DFT results

## C2H5 adsorbed on Ru(0001)
r2SCAN+rVV10//rev-vdW-DF2 results
remark: the same calculation in rev-vdW-DF2 missed its lab check
formation energy (against CH4(g) and H2(g)): 0.72 eV

## interstitial O<sub>2</sub> in a-InGaZnO<sub>4</sub> (cooling rate 3 K/ps), relative to gas-phase O<sub>2</sub> with the Fermi level at the bottom of the conduction band, in the configuration beside a void that for defect charge 0 is triplet O<sub>2</sub>, one oxygen atom bonded to zinc at 2.43 Å and the other to no metal
DD-PBE0 results
remark: a learned potential made the glass; not checked against measurements, and a related check on crystals missed; without dispersion; one site in one model; includes a lasting rearrangement of the glass
formation energy (charge 0): 1.09 eV

## interstitial F in amorphous In-Zn oxide (In:Zn = 5:1), at a site where it rests at charge -1 as a fluoride ion, with F bonded to In at 2.18 Å, In at 2.21 Å, In at 2.23 Å, Fermi level at the conduction band minimum, against ½F2
HSE06 (relaxed in HSE06) results
remark: a learned potential made the glass; not checked against measurements; one site in one model
formation energy (charge -1): -2.95 eV

## Cl interstitial in 1:3:6 (In:Ga:Zn) amorphous In-Ga-Zn oxide, three-coordinate chloride site when q = -1, r(Ga–Cl) = 2.49 Å, r(Zn–Cl) = 2.53 and 2.70 Å, E<sub>C</sub> − E<sub>F</sub> = 0, ½Cl<sub>2</sub> reference state
r2SCAN results
remark: a learned potential made the glass; not checked against measurements; one site in one model
formation energy (charge -1): -1.08 eV

## atomic C adsorbed on Rh(111) precovered with 4.0 I per nm², 1.01 nm² cell
r2SCAN+rVV10//rev-vdW-DF2 results
remark: the same calculation in rev-vdW-DF2 missed its lab check on clean surfaces; the slab's lower magnetic state isn't used
formation energy (against CH4(g) and H2(g)): 1.88 eV
change in adsorption energy from the clean surface (positive if weaker): 0.48 eV

## F interstitial in 1:2:1 (In:Ga:Zn) amorphous In-Ga-Zn oxide, fluoride site at q = -1, bond lengths F–Zn 2.04 Å and F–Ga 2.05 Å, E<sub>F</sub> at the CBM, referenced to ½F<sub>2</sub>
DD-PBE0 results
remark: a learned potential made the glass; not checked against measurements; one site in one model
formation energy (charge -1): -3.77 eV

## Cl interstitial in 2:2:1 (In:Ga:Zn) amorphous In-Ga-Zn oxide, at a site where it rests at charge -1 as a chloride ion, with Cl bonded to In at 2.42 Å, In at 2.58 Å, Zn at 2.62 Å, In at 2.64 Å, Fermi level at the conduction band minimum, against ½Cl2
HSE06 (relaxed in HSE06) results
remark: a learned potential made the glass; not checked against measurements; one site in one model
formation energy (charge -1): 0.32 eV

## Ta(cyclo[CCHCHCHCH])Cp adsorbed on Si-terminated TaSi2(10-12)
rev-vdW-DF2 results
remark: this method missed its lab check
formation energy (against Ta(s), CH4(g) and H2(g)): 9.31 eV

## atomic H on the mixed Hf/N-terminated HfN(100) surface
rev-vdW-DF2 results
remark: this method missed its lab check; the program warned about an electronic state
formation energy (against H2(g)): -0.36 eV

## one added water molecule (whole or as two hydroxyls) in amorphous Ga-Zn oxide (Ga:Zn = 1:2), at a site beside a void where it rests at charge 0 as two hydroxyls, with O bonded to Ga at 1.87 Å, Zn at 1.98 Å, and O bonded to Zn at 1.95 Å, Zn at 2.03 Å, Zn at 2.05 Å, Fermi level at the conduction band minimum, against water vapour
HISS results
remark: a learned potential made the glass; not checked against measurements, and a related check on crystals missed; without dispersion; one site in one model; includes a lasting rearrangement of the glass
formation energy (charge 0): -1.91 eV

## missing O atom near the interface of amorphous HfO<sub>2</sub> with amorphous InGaZnO<sub>4</sub>, site with 2 Hf and 1 Zn neighbors in amorphous HfO<sub>2</sub>, 0.7 Å away from interface 2, electron chemical potential at the a-InGaZnO<sub>4</sub> VBM, with respect to O<sub>2</sub> molecules
HSE06 results
remark: one site in one model; a lower structure may be missing; not checked against measurements
formation energy (charge +2): -2.49 eV

## cyclo[CH<sub>2</sub>CH<sub>2</sub>CH<sub>2</sub>CH<sub>2</sub>CH<sub>2</sub>CH<sub>2</sub>CH<sub>2</sub>CH] on Si-terminated IrSi(011) (axes b < a < c)
optB88-vdW//rev-vdW-DF2 results
remark: the same calculation in rev-vdW-DF2 missed its lab check
formation energy (against CH4(g) and H2(g)): 4.73 eV

## CH<sub>3</sub>CH<sub>2</sub>C adsorbate on an ε-TaN(10-11) slab with N termination
rev-vdW-DF2 results
remark: this method missed its lab check
formation energy (against CH4(g) and H2(g)): 1.30 eV

## CH<sub>3</sub>CCHCC on the (321) surface of molybdenum
r2SCAN+rVV10//rev-vdW-DF2 results
remark: the same calculation in rev-vdW-DF2 missed its lab check
formation energy (against CH4(g) and H2(g)): 3.87 eV

## one F atom replacing one O atom in amorphous In-Ga-Zn oxide (In:Ga:Zn atomic ratio 1:1:2), at an O site originally bonded to In at 2.04 Å, Zn at 2.07 Å, Zn at 2.10 Å, In at 2.17 Å, Fermi level at the conduction band minimum, against ½F2 and ½O2
HISS results
remark: a learned potential made the glass; not checked against measurements; one site in one model
formation energy (charge +1): -0.46 eV
formation energy (charge -1): -0.78 eV

## SiF2I adsorbed on Si-terminated C54-TiSi2(111)
optB88-vdW//rev-vdW-DF2 results
remark: the same calculation in rev-vdW-DF2 missed its lab check
formation energy (against HF(g), SiH4(g), HI(g) and H2(g)): -4.11 eV

## Cl interstitial in an amorphous Ga-Zn mixed oxide (Ga:Zn = 1:1 by moles of metal), at a site where it rests at charge -1 as a chloride ion, with Cl bonded to Zn at 2.49 Å, Zn at 2.54 Å, Zn at 2.54 Å, Zn at 2.66 Å, Fermi level at the conduction band minimum, against ½Cl2
r2SCAN results
remark: a learned potential made the glass; not checked against measurements; one site in one model; includes a lasting rearrangement of the glass
formation energy (charge -1): -1.11 eV

## atomic H adsorbed on Si-terminated ZrSi2(021) (axes c < a < b)
r2SCAN+rVV10//rev-vdW-DF2 results
remark: the same calculation in rev-vdW-DF2 missed its lab check
formation energy (against H2(g)): -0.66 eV

## CH3CH(CH3)NCHCHNC(CH3)CH3 adsorbed on Ni/Si-terminated NiSi(111)
RPBE//rev-vdW-DF2 results
remark: the same calculation in rev-vdW-DF2 missed its lab check; the surface itself rearranges
formation energy (against CH4(g), NH3(g) and H2(g)): 9.03 eV

## H interstitial near the amorphous Al<sub>2</sub>O<sub>3</sub>/amorphous In<sub>3</sub>GaZn<sub>2</sub>O<sub>8</sub> interface, site in a-Al<sub>2</sub>O<sub>3</sub> at 3.2 Å from interface no. 1, bound to 1 O in the +1 state and to 3 Al in the -1 state, Fermi energy at the a-In<sub>3</sub>GaZn<sub>2</sub>O<sub>8</sub> valence band edge, vs. H<sub>2</sub> molecules
HISS results
remark: one site in one model; not checked against measurements
formation energy (charge +1): -3.37 eV
formation energy (charge 0): 2.59 eV
formation energy (charge -1): 5.36 eV

## Cl interstitial in 1:1:4 (In:Ga:Zn) amorphous In-Ga-Zn oxide, at a site where it rests at charge -1 as a chloride ion, with Cl bonded to Zn at 2.50 Å, Zn at 2.83 Å, In at 2.84 Å, Fermi level at the conduction band minimum, against ½Cl2
HSE06 (relaxed in HSE06) results
remark: a learned potential made the glass; not checked against measurements; one site in one model
formation energy (charge -1): -1.11 eV

## SiN(C(CH<sub>3</sub>)(NCH(CH<sub>3</sub>)<sub>2</sub>))(CH(CH<sub>3</sub>)<sub>2</sub>) on Co(0001)
RPBE//rev-vdW-DF2 results
remark: the same calculation in rev-vdW-DF2 missed its lab check
formation energy (against CH4(g), NH3(g), SiH4(g) and H2(g)): 8.18 eV

## SiHCl adspecies on the Si termination of CoSi<sub>2</sub>(111)
rev-vdW-DF2 results
remark: this method missed its lab check; some starts fell apart, so it may be short-lived
formation energy (against SiH4(g), HCl(g) and H2(g)): -1.70 eV

## V_N defect in the interface region of Al<sub>2</sub>O<sub>3</sub> on GaN(0001), 3.5 Å into the GaN from interface 2, the N face, (000-1), of GaN against Al2O3, at a site bonded to 4 Ga, Fermi level at the VBM of GaN, against N2 molecules
r2SCAN results
remark: one site in one model; not checked against measurements
formation energy (charge +2): 1.58 eV
formation energy (charge +1): 1.63 eV
formation energy (charge 0): 4.05 eV
formation energy (charge -1): 6.54 eV

## CH<sub>3</sub>CH on the (111) surface of nickel
rev-vdW-DF2 results
remark: this method missed its lab check
formation energy (against CH4(g) and H2(g)): 1.34 eV

## one H atom captured in an O vacancy in a-InGaZnO_x (In:Ga:Zn = 3:2:1), average over sites, Fermi energy at the conduction band bottom, with respect to ½O<sub>2</sub> and ½H<sub>2</sub>
HISS results
remark: a learned potential made the glass; not checked against measurements; some of its traps are shallow in r2SCAN, and may ionise in a larger cell
formation energy (charge -1): 4.61 eV

## CH3N(CH2)CHCHN(CH3)CH3 adsorbed on Ni-terminated δ-Ni2Si(100) (axes b < a < c)
r2SCAN+rVV10//rev-vdW-DF2 results
remark: the same calculation in rev-vdW-DF2 missed its lab check
formation energy (against CH4(g), NH3(g) and H2(g)): 5.45 eV

## Mo(NH)Cl adsorbed on Mo/N-terminated β-Mo2N(001)
RPBE//rev-vdW-DF2 results
remark: the same calculation in rev-vdW-DF2 missed its lab check
formation energy (against Mo(s), HCl(g), NH3(g) and H2(g)): -0.84 eV

## interstitial O in amorphous In2O3, at a site where it rests at charge 0 as a peroxide ion, with O bonded to In at 2.24 Å, In at 2.37 Å, In at 2.47 Å, and O bonded to In at 2.28 Å, In at 2.29 Å, In at 2.31 Å, Fermi level at the conduction band minimum, against ½O2
DD-PBE0 results
remark: a learned potential made the glass; not checked against measurements, and a related check on crystals missed; a single hole may be bound too weakly; one site in one model
formation energy (charge -1): 0.23 eV

## NH adsorbed on the Si/Ti termination of Ti<sub>5</sub>Si<sub>3</sub>(0001)
RPBE//rev-vdW-DF2 results
remark: the same calculation in rev-vdW-DF2 missed its lab check; its magnetic state may differ from rev-vdW-DF2's; the program warned about an electronic state
formation energy (against NH3(g) and H2(g)): -1.42 eV

## CH<sub>3</sub>C(O)CHC(CH<sub>2</sub>)O adspecies on the Si termination of NiSi<sub>2</sub>(111)
RPBE//rev-vdW-DF2 results
remark: the same calculation in rev-vdW-DF2 missed its lab check
formation energy (against CH4(g), H2O(g) and H2(g)): 6.21 eV

## Ir(CH3C(O)CC(CH3)O)(CO)2 adsorbed on Ir(111) precovered with 5.6 CO per nm², cell cross-section 1.61 nm^2
optB88-vdW//rev-vdW-DF2 results
remark: the same calculation in rev-vdW-DF2 missed its lab check on clean surfaces
formation energy (against Ir(s), CH4(g), H2O(g) and H2(g)): 7.29 eV
change in adsorption energy from the clean surface (positive if weaker): 0.53 eV